Simulation summary

1. InP, magnesium-phosphorus pair (MgIn–PIn), charge 0, spin 1/2, about C1 symmetry, nucleus: In with 4 P at 2.54 to 2.61 Å, 6.43 Å from the atom with the most spin: DD-PBE0 on HSE06 geometries (remark: the isotropic part lacks core polarization) isotropic ¹¹⁵In hyperfine coupling a 128 MHz, axial ¹¹⁵In hyperfine coupling b (A∥ = a + 2b) 5.78 MHz
2. bixbyite In₂O₃ (Ia-3, #206), molybdenum-fluorine pair (Mo_In–Fᵢ), charge 0, spin 1, on the In site with 6 O at a mean 2.19 Å, about C1 symmetry, nucleus: In with 6 O at 2.13 to 2.23 Å, 3.4 Å from the atom with the most spin: r²SCAN on HSE06 geometries (remark: the isotropic part lacks core polarization) isotropic ¹¹⁵In hyperfine coupling a 114 MHz, axial ¹¹⁵In hyperfine coupling b (A∥ = a + 2b) 1.68 MHz
3. InGaZnO4 (P2/m), W on In's site, Ga and Zn ordered in rows, charge +2, spin 1/2, on the In site with 6 O at a mean 2.19 Å, about Ci symmetry, nucleus: In with 6 O at 2.13 to 2.29 Å, 3.35 Å from the atom with the most spin, mean of 2 alike: PBEsol on HSE06 geometries (remark: sensitive to the k-mesh; the isotropic part lacks core polarization) isotropic ¹¹⁵In hyperfine coupling a 690 MHz, axial ¹¹⁵In hyperfine coupling b (A∥ = a + 2b) 5.59 MHz